Calculations on RuGa<sub>2</sub>Al<sub>6</sub> [P-62m, No. 189] with HISS yield a DOS within ~0.2 eV of E<sub>F</sub> of 0.192 states/eV per atom.
With BLYP, we obtain for HfAl<sub>2</sub> [P6/mmm, No. 191] a DOS within ~0.2 eV of E<sub>F</sub> of 0.489 states/eV per atom, a mean Fermi velocity ⟨v<sub>F</sub>⟩ of 5.793 10⁵ m/s, a Hill-averaged shear modulus G<sub>H</sub> of 44.32 GPa, a Young's modulus E in the Hill approximation of 115.8 GPa, a C11 of 150.1 GPa and a C12 of 82.82 GPa.
Calculations on ordered Ba<sub>0.25</sub>Sr<sub>0.75</sub>Te [P4/mmm, No. 123] with PBEsol yield a mean atomic volume of 38 Å^3/atom.
Calculations on Mo2N [R-3m] with LDA yield an enthalpy of formation of -0.5 eV/atom. In the lab, Mo2N (phase not stated) shows a formation enthalpy of -19.5 kcal/mol (298.15 K, combustion calorimetry).